At the r2SCAN level, Nb in Im-3m shows a bulk density of states at the Fermi energy of 1.43 states/(eV atom). According to r2SCAN+rVV10, a 2-atom copper cluster supported on fluorinated α-Al$_{2}$O$_{3}$(0001) at a bridging fluorine coverage of 15.3 nm⁻² (prior to any reaction with the substrate) (remark: this method missed its lab check) has an energy of the heaped or upright form less the flat-lying form of -0.16 eV. According to transition-state theory on optB88-vdW//r2SCAN+rVV10, the reaction SiMe3(OMe) → SiMe3* + OMe* (SiMe3(OMe) = methoxytrimethylsilane) on clean Mo(110) surface (surface cell area 1.12 nm², p = 10 Pa) (remark: r2SCAN+rVV10 missed its lab check on sticking probabilities) has a lg(k/s⁻¹) for the reaction starting from the adsorbed state, 250 °C of 5.9. According to PBE0-D3(BJ) on r2SCAN+rVV10 geometries, the reaction Si-H + H2 → Si-H + H2 of one molecule with one Si-H bond in amorphous hydrogenated silicon with 10 at.% hydrogen content (simulated as H$_{12}$Si$_{108}$) (via the lowest-energy TS located among the bonds studied) (remark: barely checked against measurements; a learned potential made the glass; probably about 0.2 eV too low, to judge by coupled cluster on molecules; a higher saddle may lie on the way) has a barrier to reaction from the molecule's energetically most favourable state beside the bond of 2.03 eV. At the r2SCAN+rVV10 on rescaled r2SCAN geometries level, F trapped at a vacancy of Al in AuAl2 in Fm-3m (F next to 1 Al, including the vacancy's formation, F taken from F2 gas, removed Al referred to the pure element) (remark: not checked against measurements; it has a very soft mode at the vacancy, so its vibrations are rough) shows an E$_{sol}$ incl. r2SCAN ZPE of -0.85 eV. According to r2SCAN+rVV10, ZrO$_{2}$:Ba (Pca2₁, 6.25% cation-site substitution, 3.12% of O sites vacant for charge balance) ((001) film, ε$_{xx}$ = ε$_{yy}$ = 0%, single SQS cell (Zr$_{30}$Ba$_{2}$O$_{62}$)) has a mean BEC of Ba of 2.85 e, a mean BEC of Zr of 5.33 e and a mean BEC of O of -2.67 e. According to DD-r2SCAN, the Ge$_\text{La}$–Vac$_\text{O}$ complex in hexagonal La$_{2}$O$_{3}$ (ground-state configuration in each charge state) (remark: not checked against measurements) has a lowest eigenvalue of the elastic dipole tensor in charge state +1, with the Fermi level at the VBM (positive for lattice expansion) of -8.6 eV, a middle of the three eigenvalues of the elastic dipole P, charge state q = +1, Fermi level pinned at the VBM, P > 0 for expansion of -7.3 eV and a maximum principal elastic dipole, charge +1, E$_{F}$ − E$_{VBM}$ = 0 (positive for expansion) of 4.7 eV. According to ωB97M-V/C-PCM//B3LYP-D4, the Ge(GeH$_{3}$)(SiH$_{3}$)(OH)-GeH$_{3}$/F⁻ etch reaction (SiGe cluster model, Ge-Ge bond breaking, aqueous) (microsolvated by 3 additional H2O, c(etchant) = 1 mol/L, direct path without an adduct) (remark: this method missed its lab check; the vibrations don't confirm a saddle) has a Gibbs free energy change from the isolated reactants to the first transition state, where the germanium–fluorine bond forms and the germanium–germanium bond breaks, at 25 °C of 111.7 kJ/mol. According to harmonic transition-state theory on RPBE//rev-vdW-DF2, the step CH$_{3}$OH* + O* → CH$_{3}$O* + OH* on Ru(0001) with a preadsorbed O coverage of 11.8 nm⁻² (surface cell area 1.02 nm²) has a log10 of the forward reaction rate per site in s⁻¹ at unit coverages and 200 °C of 6.7, a log10 of the forward reaction rate per site in s⁻¹ at unit coverages and 300 °C of 7.7, a log10 of the forward reaction rate per site in s⁻¹ at unit coverages and 400 °C of 8.4 and a lg(k$_{rev}$/s⁻¹) at 300 °C, site-normalised, unit coverages of 8.3. At the PBEsol ΔSCF on r2SCAN+rVV10 geometries level, a C atom (in C10H24MoN3; bonded to N and 3 C; one of 2 alike) of the adsorbed product of the step O-H* + Mo(NtBu)2(NMe2)2 → O-Mo(NtBu)2(NMe2)* + HNMe2 on α-cristobalite SiO$_{2}$(101) surface with 4.9 single silanol groups per nm² (surface concentration Γ = 0.61 nm⁻²) (remark: its lab check passed, but had no case like this; the product may have lower forms) shows a C 1s binding energy (referenced to the vacuum level of the adsorbate-free surface, calibrated to one measured line) of 291.31 eV. According to ωB97M-V/SMD//B3LYP-D4, the first transition state in the aqueous cleavage of the Si-O bond of Si(OSiH3)2(OH)-OSiH3 (a cluster model of SiO2) by HF2⁻ with NH4⁺ (3 further explicit waters, etchant at 1 mol/L, its parts already together, associative path; at this point: Si-F forms) has a bond order (Wiberg) of the Si–O linkage to the departing fragment of 0.62, a charge of the central Si in Knizia's intrinsic atomic orbital scheme of 1.89 e, an intrinsic atomic orbital (IAO) charge of the departing oxygen of -1.01 e and a Wiberg bond index of the forming Si–F bond of 0.20. At the RPBE ΔSCF on r2SCAN+rVV10 geometries level, an N atom (in C6H18HfN3; bonded to 2 C and Hf, and to Ir of the surface; one of 2 alike) of the adsorbed product of the step Hf(NMe2)4 → Hf(NMe2)3* + NMe2* on clean Ir(111) surface (surface concentration Γ = 0.98 nm⁻²) (remark: its lab check passed, but had no case like this; the product may have lower forms) shows a N 1s binding energy (referenced to the Fermi level, calibrated to one measured line) of 398.63 eV. At the r2SCAN+rVV10 level, the reaction O-H* + SnBr4 → O-SnBr3* + HBr (first ligand exchange) on hydroxylated wurtzite ZnO(0001) with 5.6×10¹⁴ cm⁻² bridging OH groups (1.08 nm² surface cell) (remark: not checked against measurements; the polar slab has an unscreened field) shows a precursor-state adsorption energy before reaction (negative = bound) of -2.98 eV, an overall reaction energy, from separated reactants to separated products of -0.24 eV, a reaction energy from separated reactants to separated products, best site found of -1.32 eV, an E(adsorbed products) − E(separated reactants), before desorption of -0.71 eV and a desorption energy of the gaseous product of 0.47 eV. According to r2SCAN+rVV10 with HSE06 band edges, Co$_\text{i}$ in wurtzite CdSe (atoms exchanged with reservoirs of the pure elements) (remark: a lower state may be missing; not checked against measurements) has a formation energy ΔE$_{f}$ with the Fermi level at the center of the bandgap of 1.35 eV and a thermodynamically stable charge state at E$_{F}$ = E$_{VBM}$ + E$_{g}$/2 of 1 e. At the LAK with a full core hole on r2SCAN geometries level, an O atom (of a hydroxyl; neighbours In at 2.11 Å (which has 6 O), In at 2.14 Å (6 O); H at 0.980 Å; 0.98 Å from the defect) at interstitial H (charge +1; as a hydroxyl; nearest metals In at 2.6 Å, Zn at 2.6 Å, In at 2.6 Å, Ga at 2.7 Å and Zn at 2.9 Å) in a-InGaZnO$_{4}$ (cooling rate 3 K/ps) (remark: such values missed their lab check; a learned potential made the glass; includes a lasting rearrangement of the glass) shows an O K-edge onset energy relative to that of the same atom in the defect-free cell of 1.81 eV and an O K-edge XAS centroid shift vs. the same atom in the defect-free structure of 0.99 eV. According to RPBE//rev-vdW-DF2, TiI2(ads) on the mixed Si–Ti termination of C54-TiSi2(131) (unit cell edges a < b < c) (remark: the same calculation in rev-vdW-DF2 missed its lab check) has an E$_{form}$ (ref. Ti(s), HI(g), H$_{2}$(g)) of -4.37 eV. According to r2SCAN+rVV10, a single Mo adatom on the Ta_0.75Pb_0.25 top layer of Ta(110) (remark: not checked against measurements; the adatom is metastable, as it's lower once it enters or rearranges the surface; the added element's arrangement is assumed) has an activation energy for adatom hopping along the easiest direction of 1.310 eV and an exchange diffusion barrier with a surface atom of 0.668 eV. According to RPBE, the Σ31 (651)[-111] symmetric tilt grain boundary in CsCl-type RuAl (remark: not checked against measurements) has a grain boundary energy of 1.399 J/m². At the HSE06 (partly with r2SCAN force constants) + T-matrix and Boltzmann transport level, F$_\text{P}$ in GaP (off-centre F configuration, q = +2, n$_{def}$ = 1 × 10^20 cm^-3, phonon–electron scattering omitted) (remark: the same calculation in r2SCAN missed its lab check on dopants that give free carriers) shows a κ$_{lat}$ at 300 K with the defects modeled as pure mass disorder of 110 W/(m K). According to HSE06, Rh on W's site in 2H-WS2 in P63/mmc (remark: less sure for a partly filled d or f shell) has an acceptor level (0/1−) above E$_{v}$ of 0.71 eV and an acceptor level (0/1−) below E$_{c}$ of 0.88 eV. At the transition-state theory with Eckart tunneling on PW6B95-D3(BJ)//ωB97X-D3(BJ) (ωB97X-V for some structures) level, the gas-phase ligand-exchange reaction MoOCl$_{4}$ + Zn(C$_{2}$H$_{5}$)$_{2}$ → MoO(C$_{2}$H$_{5}$)Cl$_{3}$ + Zn(C$_{2}$H$_{5}$)Cl (remark: not checked against measurements; overstated, as the saddle lies below the reactants) shows a decadic logarithm of the reaction rate constant in cm³ per molecule per second at 100 °C in the high-pressure limit of -11.7, a decadic logarithm of the reaction rate constant in cm³ per molecule per second at 200 °C in the high-pressure limit of -12.5, a decadic logarithm of the reaction rate constant in cm³ per molecule per second at 300 °C in the high-pressure limit of -12.9 and a decadic logarithm of the reaction rate constant in cm³ per molecule per second at 400 °C in the high-pressure limit of -13.2. At the rev-vdW-DF2 with HSE06 band edges level, P$_\text{O}$ in ZrHfO$_{4}$ in P2$_{1}$ (ordered alloy, Wyckoff position 2a, neighbors: 2 Zr + 1 Hf + 1 O, mean distance 2.21 Å, elemental reservoirs) (remark: not checked against measurements) shows a formation energy ΔE$_{f}$ with the Fermi level at the center of the bandgap of 7.79 eV and a thermodynamically stable charge state at E$_{F}$ = E$_{VBM}$ + E$_{g}$/2 of 1 e. At the r2SCAN+rVV10 level, Hf$_{0.5}$Zr$_{0.5}$O$_{2}$:Mg (Pca2₁, 6.25% cation-site substitution, 3.12% of O sites vacant for charge balance) ((001) film, ε$_{xx}$ = ε$_{yy}$ = 0%, single SQS cell (Hf$_{15}$Zr$_{15}$Mg$_{2}$O$_{62}$)) shows a Mg effective coordination number of 5.1, a d$_{mean}$(Mg), bond length of 2.074 Å, a Hf effective coordination number of 6.6, a d$_{mean}$(Hf), bond length of 2.123 Å, a Zr effective coordination number of 6.6 and a d$_{mean}$(Zr), bond length of 2.141 Å. According to ωB97M-V//ωB97X-D3(BJ), the vapor-phase conversion of W(CO)$_{5}$ into WH(NH$_{2}$)(CO)$_{5}$ via NH$_{3}$ oxidative addition (remark: this method missed its lab check on activation energies) has an activation enthalpy ΔH‡ at 298 K for the singlet pathway from isolated reactants of 75.4 kJ/mol. At the r2SCAN-D4//ωB97X-D3(BJ) level, gaseous MoBr4 (name: molybdenum tetrabromide) (remark: not checked against measurements) shows an ionisation energy (vertical) of 8.25 eV, an AIE of 8.23 eV, a vertical electron affinity (VEA) of 1.93 eV, an adiabatic electron affinity (EA_a) of 2.62 eV and a vertical detachment energy of the anion of 3.12 eV. At the r2SCAN with semicore states level, the 12 In atoms in a-InGaZnO (In:Ga:Zn = 1:3:2) (sample 2, generated by quenching, no defect introduced) (remark: such values missed their lab check, which had only other elements; a learned potential made the glass) shows an absolute indium-115 quadrupolar coupling C_Q averaged over all indium atoms of 228 MHz, a mean absolute ¹¹⁵In C_Q of the 6 InO5 sites of 247 MHz and a mean absolute ¹¹⁵In C_Q of the 6 InO6 sites of 210 MHz. At the HSE06-D3(BJ) on r2SCAN+rVV10 geometries level, O/h-BN (one atom on a free-standing monolayer with a single B vacancy) (TS geometry for crossing the membrane) (remark: a lower path may be missing) shows a total magnetization of 1 μB and a computed E$_{LUMO}$ − E$_{HOMO}$ at Γ (71 sheet atoms per periodic cell) of 3.01 eV. At the ωB97M-V//ωB97X-D3(BJ) level, the gas-phase dissociative ionization e⁻ + MoCpCl(CO)2 → MoCpCl(CO) + CO⁺ + 2 e⁻ (remark: not checked against measurements; a ground state's spin is unsure) shows a thermodynamic energy threshold E$_{thr}$ at 0 K of 15.58 eV. According to r2SCAN + dilute-defect thermodynamics, Vac$_\text{Al}$ in LiAl$_{3}$ in Pm-3m (remark: not checked against measurements) has an effective E$_{f}$ of the defect in stoichiometric material at low T of 0.88 eV. At the r2SCAN level, an unsupported (100) film with a thickness of 1.1 nm, made of Al$_{2}$Cu in I4/mcm (11-atomic-layer slab with two Al-terminated surfaces, each cleaved 1.09 Å above the underlying Al layer) shows an optimized spacing between layers 1 and 2, counted from the top surface of 0.867 Å, an optimized spacing between layers 2 and 3, counted from the top surface of 1.211 Å and an optimized spacing between layers 3 and 4, counted from the top surface of 0.804 Å. According to PBEsol, the (021) face of NiSi$_{2}$ (fluorite structure, unreconstructed, terrace ending in a whole Si-Ni-Si layer, vicinal to (111), second lowest-energy edge termination in PBEsol at midway chemical potentials, whose least coordinated atom is Ni with 4 neighbours, with 1 fewer Si atom per period than the crystal and its terraces would have) (remark: not checked against measurements) has a work function φ of 4.51 eV. According to HISS, O vacancy in the vicinity of the a-In$_{3}$GaZn$_{2}$O$_{8}$/a-HfO$_{2}$ interface (distance to interface 1 = 1.7 Å, in a-In$_{3}$GaZn$_{2}$O$_{8}$, nearest neighbors 1 × Ga, 2 × In, 1 × Zn) (remark: one site in one model; the glass itself may hold the carrier; a nearby site is lower; a lower state of another sort isn't counted; a lower structure may be missing; the same calculation in HSE06 missed its lab check) has a (+2/0) charge transition level above the a-In$_{3}$GaZn$_{2}$O$_{8}$ VBM of 2.38 eV.